{"formula": "rhombohedral KCu₆Cl₁₂", "sg": "R3̄", "xc": "r2SCAN+U+rVV10", "net magnetic moment μ [μB per atom]": 0.26}
{"formula": "monoclinic LiCr₂F₆", "sg": "Pc", "xc": "r2SCAN+U", "net magnetic moment μ [μB per atom]": 0.78}
{"formula": "rhombohedral SrCoSi₂", "sg": "R3̄m", "xc": "r²SCAN", "net magnetic moment μ [μB per atom]": 0.22}
{"formula": "tetragonal LaMnCuC", "sg": "P4/nmm", "xc": "r²SCAN", "net magnetic moment μ [μB per atom]": 0.00}